rev-vdW-DF2 predicts that atomic H adsorbed on Si-terminated PtSi(011) (axes b < a < c) precovered with 6.3 Cl per nm² (1.58 nm² cell) (remark: the surface itself rearranges) has a shortest H–Pt bond length between adsorbate and surface of 1.61 Å.